First-principles data

1. CdZnSSe in Pmm2, B substituting for Zn (site 2 of 3), 1 in 6: WC (remark: doubtful: the k-mesh, or the interpolation on it, may be too coarse) total spin moment m_s of the cell 0.465 Bohr magnetons, highest spin moment of any atom 0.138 Bohr magnetons
2. Ti3W4 in R-3m, No. 166, (0001) facet, 6.3 Å film: r2SCAN mean NN distance 2.592 Å, vertical distance between the film's topmost and bottommost nuclei 4.918 Å, shortest nearest-neighbor distance 2.459 Å
3. Nb5SnGe2 in Fmmm, No. 69, neutral point defect Sn(i), 32-atom cell, from the pure elements: optB88-vdW (remark: doubtful: it includes the strain energy of another functional's geometry) formation energy E_f 5.4 eV
4. NiCuSn2 in Pmma, No. 51: PBEsol N(E) within ~0.4 eV of E_F 0.501 states/eV per atom
5. Ba3MgFe2O9 in P-3m1, No. 164, point defect Ru(Fe), 1 in 6: HISS calculated widest band gap in the vicinity of the Fermi level 1.580 eV, calculated occupied-unoccupied gap 1.580 eV, total spin moment m_s of the cell 0.000 Bohr magnetons, highest spin moment of any atom 2.940 Bohr magnetons
6. HfTi7C4N4 in R3m, No. 160: r2SCAN N(E) within ~0.4 eV of E_F 0.283 states/eV per atom
7. RhNi3Pt in Cm, No. 8: MACE-MPA-0 (machine-learned potential) speed of sound (shear waves, polycrystal) 2.675 km/s, θ_D from elastic constants 382.1 K
8. Sr3HfFe2O9 in P-3m1, Ru substituting for Fe, 1 in 6: MVS total spin moment m_s of the cell 22 Bohr magnetons
9. Ba2ZnAl2 in Immm, No. 71: PBEsol formation energy -0.2 eV atom⁻¹
10. SnSSe in C2/c, No. 15, atomically thin sheet, 1 layer: mBEEF VBM depth below vacuum 6.8 eV
11. BeHg3S4 in I-42m: HSE06 calculated widest band gap in the vicinity of the Fermi level 1.452 eV, calculated occupied-unoccupied gap 1.452 eV
12. Zn2In3 in P4/mbm, No. 127, (101) facet, 12.6 Å film: PBEsol electron work function 4.0 eV
13. CdGaSbSe in R3m, (11-20) surface, 19.4 Å film: HSE06 mean NN distance 2.554 Å, vertical distance between the film's topmost and bottommost nuclei 17.97 Å, shortest nearest-neighbor distance 2.394 Å
14. Ba2Ru7O18 in P-1, No. 2, point defect Mn(Ru) (site 3 of 4), 1 in 7: PBEsol (remark: doubtful) N(E) within ~0.4 eV of E_F 0.598 states/eV per atom, near-E_F spin polarization 4.11 %, total spin moment m_s of the cell 0.503 Bohr magnetons, highest spin moment of any atom 1.887 Bohr magnetons
15. Ir3Cu in P4/mmm, No. 123: SevenNet-0 (machine-learned potential) stiffness matrix element C44 68.75 GPa, ν_VRH 0.410
16. BaSr, (10-10) film, about 11 Å thick: PBEsol+SOC calculated band gap E_g 0.0 eV